First-principles data

compound, space group, method, result
AlAuV4B2, #38, DFT-HSE06, density of states within about 0.4 eV of the Fermi level 0.342 states/eV per atom
Sr2Ca3Zn2, C2/m, DFT-HSE06, computed band gap 0.00 eV